1. Zn2GeS4 [I-42m]: HSE06 hybrid DFT calculated E_g (direct) 3.60 eV, density 3.63 g/cm3, energy relative to competing phases 17 meV/atom
2. Ti3Fe7O15 [Cc]: r2SCAN meta-GGA net magnetic moment μ 0.0 Bohr magnetons per atom
3. Ni4LiO5 [C2/m]: r2SCAN meta-GGA density 6.12 g/cm3, energy relative to competing phases 21 meV/atom, cohesive energy of the solid 4.74 eV per atom, Fermi-level density of states 0.48 per eV per atom
4. Cr3TiGe2C2 [P3m1]: DFT (PBEsol) density 6.83 g/cm3, energy relative to competing phases 4 meV/atom, Fermi-level density of states 0.58 per eV per atom
5. NaBiS2 [I41/amd]: r2SCAN meta-GGA formation energy from the elements -0.9 eV per atom
6. Ti3Y2O9 [Pnma]: the study of doping limits (r2SCAN, against HSE06's band edges) depth of the n-type pinning level below the bottom of the conduction band 0.06 eV, p-type doping limit above the VBM 2.49 eV
7. PtTeSe [P3m1]: r2SCAN+D4 volume 23 A^3/atom
8. Pt5Co3 [Cmmm], interstitial S atom (S_i): r2SCAN meta-GGA E_bind (single S interstitial) -2.03 eV, relaxation volume of one S interstitial 15.4 Å3, total magnetic moment of the cell with one extra S atom relative to the pristine cell -1.2 Bohr magnetons
9. InCdGeAs3 [Cm]: r2SCAN+rVV10 net magnetic moment μ 0.0 Bohr magnetons per atom
10. In2Au [Fm-3m]: r2SCAN meta-GGA formation energy from the elements -0.3 eV per atom [observed: formation enthalpy -18 kcal/mol, or -0.26 eV/atom (298.15 K)]
11. Cr7InBa8F40 [P1]: r2SCAN+U volume 14 A^3/atom
12. Sr2Ag6In [P-3m1]: DFT (PBEsol) volume 22 A^3/atom
13. Ag16Cu8RuO32P7 [P1]: r2SCAN meta-GGA shear modulus G 21 GPa, elastic modulus (E) 57 GPa
14. Zr8O2N3 [C2/m], (2 2 1) surface: r2SCAN meta-GGA surface formation energy 1.7 J/m²
15. Mg4Ti5SiO16 [Cm]: r2SCANh calculated E_g (direct) 4.03 eV, density 3.77 g/cm3, energy relative to competing phases 95 meV/atom
16. ZnCd5O6 [C2/m], (1 3 1) surface: r2SCAN meta-GGA valence band maximum below the vacuum level 5.0 eV
17. Ir3Fe [Pm-3m], neutral Ir vacancy (V_Ir): r2SCAN meta-GGA ΔM_tot per vacancy 0.43 Bohr magnetons
18. InS [R3m]: HSE06+D3 calculated bandgap energy 1.7 eV [observed: InS (orthorhombic, Pnnm): band gap 2.07 eV (4.2 K)]
19. Lu3SbO7 [Cmcm]: HSEsol formation energy from the elements -3.1 eV per atom
20. IrCa16Si7O32 [Cm]: r2SCAN meta-GGA formation energy from the elements -3.2 eV per atom
21. SnLa3O2 [I4/mmm]: r2SCAN meta-GGA γ (most stable face and termination) 0.48 J/m², electron work function for the energetically most favorable surface orientation and termination 3.11 eV
22. Y4C5 [Pbam], dilute B solute: DFT (PBEsol) C-site substitutional solution enthalpy of B -0.31 eV, C-site substitutional solution enthalpy of B at solute saturation 0.72 eV, relaxation volume of B on the C site 3.6 Å3
23. Mg5Se4S [R-3m]: r2SCAN+rVV10 formation energy from the elements -1.5 eV per atom
24. Sr3LaC2N4F5 [P1]: r2SCAN+rVV10 volume 16 A^3/atom